- NaScS2 (P63/mmc, No. 194), without spin polarization: r²SCAN mass density 2.70 g/cm3, cohesive energy 4.75 eV atom⁻¹